* tetragonal TiAl (titanium monoaluminide) in P4/mmm, no. 123, freestanding 1.16-nm-thick (111)-oriented thin film, hkl and uvw in the 4-atom cell basis, number of atomic layers = 5, temperature 300 K, transport direction [11$\bar{2}$]: RPBE on rescaled r2SCAN geometries (remark: not checked against measurements) G$_{ball}$/W 6.81 G₀/nm, ballistic conductance per unit cross-sectional area 0.452 ×10¹⁵ S/m², ballistic conductance per area normalized to the bulk value 0.566, σ/σ$_{bulk}$ in the constant relaxation time approximation with τ = τ$_{bulk}$ 0.411, G↑/(G↑ + G↓) in the ballistic limit (↑ = majority spin) 57 %
* Ga$_2$O$_3$ in the amorphous phase, Ga atom (bonded to 4 O; 3.60 Å from the defect) at interstitial H (charge -1; as H on metal; nearest metals Ga at 1.5 Å, Ga at 2.6 Å, Ga at 2.6 Å, Ga at 2.7 Å and Ga at 3.4 Å): r2SCAN meta-GGA (remark: not checked against measurements; a learned potential made the glass; usually not the lowest form at this charge; without the cell's charged background, about 0.2 eV higher per unit of positive charge; with the core hole its sign may differ) initial-state contribution to the Ga 1s binding energy shift from the average over Ga atoms in the defect-free film -0.22 eV, ΔE$_B$(Ga 1s, initial state) with respect to the same site in the defect-free cell -0.03 eV
* gaseous MnCp(CO)2(PF3), name: dicarbonyl(cyclopentadienyl)(trifluorophosphine)manganese: binary-encounter-Bethe (BEB) theory on G0W0 levels//ωB97X-D3(BJ) (remark: not checked against measurements) maximum total electron-impact ionization cross section 27.1 Å², electron energy at the peak of the ionisation cross section 92 eV
* cubic Si (elemental silicon) in Fd$\bar{3}$m, no. 227, interstitial Ar at the perfect screw dislocation, Burgers vector 1/2⟨110⟩, line along ⟨110⟩, core structure: glide set, reconstructed with a double period, one defect per 15.4 Å of line: r2SCAN meta-GGA distance between Ar and its closest neighboring atom at the core, charge 0 2.95 Å, net atomic charge of Ar at the dislocation core from Löwdin population analysis, charge state 0 0.12 e, core-centre distance of the minimum-energy site, charge 0 3.3 Å, percentage excess in Voronoi volume, in the pristine core, at its preferred site in charge state 0 2.0 %
* elementary step CH$_3$C* + * → CH$_3$* + C* on Ir(100): rev-vdW-DF2 (remark: this method missed its lab check) intrinsic activation energy of the surface step, from the adsorbed reactant 1.44 eV
* oxygen vacancy (V_O) in amorphous indium tungsten zinc oxide with In:W:Zn = 3:1:2, site average: HISS (remark: a learned potential made the glass; not checked against measurements; single trapped electrons weren't searched, and may be lower in hybrids; at some sites another trap is over 1 eV lower) depth of the +2/0 charge-transition level below the conduction-band minimum, same site for both charge states 0.77 eV
* the reaction Rh(hfac)(CO)2* → Rh(hfac)(CO)* + CO* on Rh(211) precovered with 5.6 CH3 per nm², 1.78 nm² cell, hfac: hexafluoroacetylacetonate: harmonic transition-state theory on RPBE//rev-vdW-DF2 (remark: may be too fast, as any rise to the separated fragments isn't counted) log10 of the reactive sticking coefficient at 300 °C, neglecting site blocking by the layer -29.7
* SiMe3Cl adsorbed on bare tetragonal SrTiO3(001), SrO-ended, coverage 0.83 per nm², reacted: split into SiC3H9 (on O) and Cl (on Sr), 1 Si-Cl bond opened: HSE06-D3//r2SCAN+rVV10 (remark: not checked against measurements; the real surface's reconstruction is left out; other products may be lower) adsorption energy of the reacted state relative to the gas-phase molecule (negative if exothermic) -3.09 eV
* Ca-doped polar orthorhombic Hf$_{0.25}$Zr$_{0.75}$O$_2$ (Pca2₁) with Ca on 6.25% of cation sites and charge-compensating vacancies on 3.12% of O sites, zero stress, one Zr$_{23}$Hf$_7$Ca$_2$O$_{62}$ special quasirandom structure (SQS): DFT-LDA (remark: not checked against measurements) average high-frequency dielectric constant ε$_∞$ 5.26
* gas-phase dissociation MoCl4(NCMe)⁻ → MoCl3(NCMe)⁻ (rearranged) + Cl, NCMe: acetonitrile: ωB97M-V//ωB97X-D3(BJ) (remark: not checked against measurements; the ion may have a lower form) 0 K dissociation energy 3.43 eV
* rhombohedral perovskite lanthanum aluminium oxide, Co-for-Al substitution (CoAl), total magnetic moment 2 μB for q = 0 and 3 μB for q = -1, metastable configuration at q = 0: HSE06 hybrid DFT (remark: a lower electronic state was found; such barriers missed their lab check, and real ones can be far lower) height of the crossing point above the initial-state minimum in the configuration coordinate diagram, electron capture at q = 0 0.92 eV, electron capture barrier from Marcus theory (initial charge state 0) 0.99 eV, classical hole trapping barrier from configuration-coordinate potential energy curves, defect charge -1 before capture 0.20 eV, activation barrier for capture of a hole at charge -1, Marcus model 0.15 eV
* amorphous indium zinc oxide with an atomic In:Zn ratio of 2:1, Zn atom (bonded to 4 O; to 5 O without the defect; 3.06 Å from the defect) at two interstitial H from a split H2 (charge 0; as one H on metal and a hydroxyl; the metals nearest to either H are Zn at 1.7 Å, In at 2.1 Å, In at 2.6 Å, In at 2.8 Å and In at 2.9 Å): r2SCAN meta-GGA (remark: such values missed their lab check; a learned potential made the glass) ⁶⁷Zn quadrupole coupling C_Q (eQV_zz/h) 26.3 MHz, asymmetry parameter η of the electric field gradient tensor 0.53